{"compound": "SrCu2As2", "space_group": "I4/mmm", "method": "r2SCAN", "atomic volume [Å^3/atom]": 18.9}
{"compound": "CdInAlTe4", "space_group": "No. 82", "method": "r2SCAN", "atomic volume [Å^3/atom]": 34.5}